First-principles data

| formula | symmetry | case | method | remark | result |
|---|---|---|---|---|---|
| Si(100)-(2×1), with one F on each dimer atom | - | etch step F2(g) → F (on a further Si) + F (on its neighbour Ge and a further Si), with the surface's Ge-Si parted (the first reaction of F2 near the Si-Ge dimer bond of (*Ge)2(*GeF)SiF; Ge in place of three of the site's Si neighbours), 1.18 nm² cell | rev-vdW-DF2//r2SCAN+rVV10 | not checked against measurements | adsorption energy before reaction (negative if bound) -0.10 eV; energy of reaction, separated reactants to product -5.62 eV |
| gas-phase reaction Ru(C2H5)Cp(CO) + SiH3OH → RuH(OSiH3)(C2H5)Cp(CO) | - | second reactant: a molecular model of a lone silanol, in its smallest model; surface modeled: silica | ωB97X-D3(BJ) | a species has a lower, rearranged form | Hirshfeld (stockholder) charge of ruthenium in the product 0.45 e |
| near-interface Ge dangling-bond defect backed by one Ge and two Si at SiO2 on relaxed Si0.75Ge0.25(001) | - | 1.4 Å into the Si0.75Ge0.25 from interface 1, total charge 0, reaction: Ge• + H2 → Ge-H + H | HISS + transition-state theory with a kT/h prefactor | one path at one site in one model; the released atom ends up bonded, not free; an end point may not be fully relaxed; the reactants have a lower arrangement; the same calculation in HSE06 missed its lab check | log₁₀ of the forward reaction rate (s⁻¹) including zero-point energy at 125 °C -1.8; log₁₀ of the forward reaction rate (s⁻¹) including zero-point energy at 400 °C 4.4 |
| nickel monoaluminide | Pm-3m, cubic | freestanding 3.04 nm thick membrane with (110) surface orientation, made, thickness 15 ML, temperature 300 K, current direction [001], resolved by atomic-sphere weights | r2SCAN | - | G_layer/G_total (ballistic, layer 7 from the top, Al/Ni) 6.5 %; G_layer/G_total (ballistic, layer 8 from the top, Al/Ni) 6.4 % |